compound & space group & case & theory & remark & result \\
\hline
sapphire (alumina) & - & defect pair of substitutional C on the O site and substitutional Y on the Al site, charge 0, spin 1, about C1 symmetry, nucleus: Y with 5 O at 2.06 to 2.33 Å and 1 C at 2.35 Å, part of the defect, 2.35 Å from the atom with the most spin & DD-PBE0 on HSE06 geometries & the isotropic part lacks core polarization & isotropic part of the ⁸⁹Y hyperfine tensor -32.2 MHz; anisotropic ⁸⁹Y hyperfine parameter b (A∥ = a + 2b) -4.94 MHz \\
gas-phase addition WO2Cl2 + SiH3N(CH3)2 → WO(N(CH3)2)(SiH3O)Cl2 & - & - & r2SCAN-D4//ωB97X-D3(BJ) & not checked against measurements & ΔH of reaction at 298 K -111.2 kJ/mol \\
H-passivated Si(110) surface with one H bonded to each top-layer Si & - & band of the antisymmetric deformation of CH3 bonded to Si (6 modes per cell) at the reacting site after the step Si-H* + SiMe3(NMe2) → Si-SiMe3* + HNMe2, simulation cell of 1.3 nm² & r2SCAN+rVV10 & not checked against measurements; the product may have lower forms & IR band intensity per simulation cell (electric field along the surface normal) 4.0 km/mol \\
4H-silicon carbide & - & defect pair of substitutional Al on the Si site and interstitial C, ground-state structure at each charge state q & DD-r2SCAN & not checked against measurements & acceptor ionization energy (0/−) 2.18 eV; pressure derivative of the (0/-1) level position above the valence-band maximum 2 meV/GPa; pressure dependence of the (0/-1) level depth below EC, d(EC − ET)/dP 1 meV/GPa \\
thermal ALD of CuAl on Al/Cu-terminated η2-CuAl(001) (axes b < c < a) from Cu(hfac)2, then Al(CH3CH(CH2)CH3)3 & - & doses: 10 Pa for 2 s then 100 Pa for 10 s, with 5 s purges, hfac: hexafluoroacetylacetonate & a mean-field microkinetic model on optB88-vdW//rev-vdW-DF2 (worse than guessing on published processes) & this model missed its lab check; the precursor already loosens a ligand as it lands; the model has no sink for the precursor's carbon, so any that stays limits growth; saturation is unsure, as dense layers rebuild the surface; no growth of CuAl, with solid Al2O3 favoured; that may be false, as this functional puts deposition too far uphill; the co-reactant alone keeps depositing its own metal & net Al deposition per ALD cycle at 400 °C 0.00 atoms/nm²; net Cu deposition per ALD cycle at 400 °C 0.00 atoms/nm² \\
porous organosilicate glass (SiCOH) with a CH3:Si ratio of 2:3 (Si27C18O45H54 model) & - & reaction Si-O + H2S → Si-SH + H-O of one molecule with one Si-O bond, attack on Si bonded to 4 O, cleaving one typical 1.61 Å bond to O that bridges 2 Si at 149° & r2SCAN+rVV10 & the glass is a bond-switching model; rough, as the saddle's unstable mode wasn't resolved & zero-point energy (ZPE) contribution to the transition state energy, referenced to the isolated molecule and the empty glass 0.03 eV \\
diamond (carbon) & - & Mo at a substitutional site, charge 0, spin 1, about Td symmetry, nucleus: Mo with 12 C at 1.86 to 2.59 Å, part of the defect and with the most spin & HSE06 & transition-metal guests' couplings missed their lab check; the orbital term is left out, and may be large & ⁹⁵Mo principal hyperfine coupling constant of smallest magnitude 46.6 MHz; middle-magnitude principal component of the molybdenum-95 hyperfine interaction 46.6 MHz; largest-magnitude principal value of the ⁹⁵Mo hyperfine tensor 46.6 MHz; core-polarization contribution to the isotropic ⁹⁵Mo hyperfine constant 14.0 MHz \\
bare InSb(110) surface & - & neutral As atom on Sb's site, surface supercell of 1.80 nm² & ωB97M-V//r2SCAN+rVV10 & r2SCAN+rVV10 missed its lab check & E(top layer) − E(layer 6) 0.06 eV; total-energy difference E_2nd layer − E_6th layer -0.05 eV; ΔE_seg(L6→L3), negative for favourable segregation 0.04 eV; fourth-layer segregation energy, referenced to the sixth layer, negative if favourable 0.00 eV \\
Si3Ge:Pb (P-4m2, [Pb] = 3.8×10²⁰ cm⁻³, 1.04% of Si sites) & - & long-range-ordered alloy, q = 0 dopant with periodic images, nearest neighbors 2 Si and 2 Ge, r2SCAN lattice of the undoped host, site point group mm2 & r²SCAN & not checked against measurements; another form is close in energy, and other methods may prefer it & average bond length around Pb 2.592 Å; distance from Pb to its closest neighboring atom 2.575 Å; largest distance from Pb to a nearest neighbor 2.609 Å; displacement of the Pb atom from its ideal lattice site 0.00 Å; mean nearest-neighbour distance at the substitution site in the pristine host 2.379 Å; ⟨Δa/a⟩ expected on full cell relaxation 0.192 % \\
La on W's site in amorphous W2C & - & mean over sites & PBEsol on r2SCAN geometries & not checked against measurements; a learned potential made the glass; some hops end in hardly any well; only 1 site gave a value; sites were chosen for an easy hop of the host's atom & migration energy for exchange with a neighbouring W vacancy 0.10 eV \\
O_i point defect near the interface of a-HfO2 on a-SiO2 & - & depth of 3.4 Å in amorphous HfO2 from interface 2, 2 O neighbor(s) in charge state +2, 4 Hf neighbor(s) in charge state -2 & r²SCAN & one site in one model; includes a wider rearrangement of the stack; the defect moves or rebonds away from this site; the same calculation in HSE06 missed its lab check & thermodynamic charge-state transition energy (0/-2) measured from the valence band top of amorphous HfO2 1.31 eV \\
reaction MoH(Cp)* → MoH* + (Cp)* on Si-terminated Mo5Si3(110) & - & - & RPBE//rev-vdW-DF2 & this method puts whole depositions too far uphill & surface reaction energy ΔE, each adsorbate in its own cell 2.55 eV \\
Ge (germanium) & Fd-3m, no. 227 & (111) cleavage through a layer of substitutional P on Ge sites, 1.79 P atoms/nm² (1 per 4 primitive surface cells), charge-neutral supercell, cleaved between atomic layers 2.46 Å apart, P on the relaxed cleavage surface & r²SCAN & - & workfunction (of the face with P) 4.92 eV \\
Li-doped polar orthorhombic HfO2 (Pca2₁) with Li on 6.25% of cation sites and charge-compensating vacancies on 4.69% of O sites & - & zero external stress, single Hf30Li2O61 SQS cell, concerted ferroelectric switching via tetragonal geometry & LDA & not checked against measurements; the tetragonal structure is distorted & polarisation switching barrier 22.6 meV per formula unit; energy of the polarization-reversed state with respect to the starting state, for a fixed dopant arrangement 7.5 meV per formula unit; Psp (half the switching charge along c) 41.8 μC cm⁻² \\
amorphous phase of In-Ga-Zn-O with 3:1:1 cation stoichiometry & - & In atom (bonded to 6 O; 3.85 Å from the defect) at interstitial H (charge +1; as a hydroxyl; nearest metals Ga at 2.4 Å, In at 2.6 Å, In at 2.7 Å, Zn at 2.8 Å and In at 3.0 Å) & r²SCAN & such values missed their lab check, which had only other elements; a learned potential made the glass & ¹¹⁵In nuclear quadrupole coupling constant (C_Q) 267 MHz; EFG asymmetry parameter η 0.79 \\
wurtzite gallium nitride & P63mc, no. 186 & defect pair of substitutional Al on the Ga site and substitutional Fe on the Ga site, charge state 0, total spin 5/2, approximate point group C1 & DD-PBE0 on HSE06 geometries & - & total spin population on the Al atoms 0.01 electrons; total spin population on the Fe atoms 4.07 electrons; total spin population on the Ga atoms 0.11 electrons; total spin population on the N atoms 0.81 electrons \\
0.25 ML O(hcp)/Ru(0001)-(2×2) & - & Cl atom (bonded to Si; one of 2 alike) of intact adsorbed SiMeCl3, adsorbate coverage of 0.99 per nm² & r2SCAN ΔSCF on r2SCAN+rVV10 geometries & not checked against measurements; at best metastable, as a reacted form is lower; the hole is probably overscreened in this small cell; a charge-transfer final state, so the main line may lie higher & core-level Cl 2p3/2 binding-energy shift (relative to Cl bonded to Si in gaseous SiMeCl3, after adding the adsorbate-free surface's work function) -0.58 eV; final-state (screening) part of the Cl 2p3/2 shift (relative to Cl bonded to Si in gaseous SiMeCl3, after adding the adsorbate-free surface's work function) -1.35 eV \\
(101) surface of α-cristobalite SiO2 with 4.9 Q³ silanols/nm² & - & band of the bend of CH bonded to two C and Hf (the 2nd highest in wavenumber of 5 such; 2 modes per cell) at the reacting site after the step O-Hf(C5H5)2Cl* + H2O → O-Hf(C5H5)2(OH)* + HCl (earlier: HfCp2Cl2 binds at O-H and loses Cl as HCl), simulation cell of 1.6 nm² & r2SCAN+rVV10 & such values missed their lab check in r2SCAN+rVV10; the product may have lower forms & intensity-weighted centroid of the harmonic frequencies 1290 1/cm; harmonic wavenumber with deuterium substituted for hydrogen 1011 1/cm \\
(10-10) surface of fluorinated wurtzite-type ZnO, 11.9 F atoms/nm² & - & ligand transfer F* + SiH2Cl2 → Cl* + SiH2FCl, which hands Cl to a top Zn atom (originally bonded to 4 F and 1 O), cell area 1.34 nm² & transition-state theory on rev-vdW-DF2//r2SCAN+rVV10 & r2SCAN+rVV10 missed its lab check on barriers; the surface is metastable, as it has a lower form & log10 r (r in s⁻¹ per free site) from the gas phase at 1 Torr, 150 °C -1.2; log10 r (r in s⁻¹ per free site) from the gas phase at 1 Torr, 250 °C -0.8; log10 r (r in s⁻¹ per free site) from the gas phase at 1 Torr, 350 °C -0.5; log10 k_ads→TS (s⁻¹) at 150 °C, adsorbed state as reactant 5.7; log10 k_ads→TS (s⁻¹) at 250 °C, adsorbed state as reactant 6.8; log10 k_ads→TS (s⁻¹) at 350 °C, adsorbed state as reactant 7.6 \\
non-crystalline In-Ga oxide of metal composition In:Ga = 1:5 & - & O atom (bonded to 1 In and 2 Ga; 2.77 Å from the defect) at interstitial H (charge -1; as H on metal; nearest metals Ga at 1.6 Å, Ga at 2.9 Å, In at 3.4 Å, In at 3.4 Å and Ga at 3.5 Å) & HSE06 on r2SCAN geometries & such values missed their lab check; a learned potential made the glass; usually not the lowest form at this charge & ¹⁷O quadrupolar coupling constant C_Q 5.34 MHz \\
an intermediate of the gas-phase protolysis Ru(CH2CHCH2)2(cod) + HI → Ru(CH2CHCH2)(cod)I + CH3CHCH2 & - & singlet, whose only reacting bonds are the old Ru-C and the new H-C; cod: 1,5-cyclooctadiene & ωB97X-D3(BJ) & - & Ru–C separation for the bond that undergoes scission in the reaction 2.13 Å; MBO of the Ru–C bond that breaks in the reaction 1.58; H–I separation for the bond that undergoes scission in the reaction 3.00 Å; MBO of the H–I bond that breaks in the reaction 0.07; Ru–I distance (bond formed in the reaction) 4.41 Å; Mayer bond order (MBO) of the Ru–I bond created during the reaction 0.08 \\
monoclinic hafnium oxide & P21/c, no. 14 & defect pair of substitutional La on the Hf site and substitutional W on the Hf site, charge -1, spin 1, about C1 symmetry, nucleus: Hf with 7 O at 2.04 to 2.24 Å, 3.49 Å from the atom with the most spin & HSE06 & hardly checked against measurements for such a metal; the isotropic part lacks core polarization & ¹⁷⁷Hf isotropic hyperfine parameter a_iso 4.86 MHz; dipolar ¹⁷⁷Hf hyperfine coupling constant T (A∥ = a_iso + 2T) 0.23 MHz \\
monoclinic zirconia & - & substitutional Mn on the Zr site, charge -2, spin 5/2, about C1 symmetry, nucleus: Zr with 7 O at 1.97 to 2.33 Å, 3.85 Å from the atom with the most spin & HSE06 & hardly checked against measurements for such a metal; the isotropic part lacks core polarization & anisotropic component (A∥ − A_iso)/2 of the ⁹¹Zr hyperfine tensor -0.18 MHz \\
P-doped silica glass (PSG, atomic P/Si = 1/8, Si32P4O74 supercell) & - & reaction P-O + H2S → P-SH + H-O of one molecule with one P-O bond, one 1.59 Å P–O bond picked for a low transition state and a low product, attacked P bonded to 4 O, leaving O bonded to 1 P and 1 Si at 136° to the bond & r2SCAN+rVV10 & this method missed its lab check on reaction energies; the glass is a bond-switching model & energy of the product minus that of the free molecule plus the empty glass -0.16 eV \\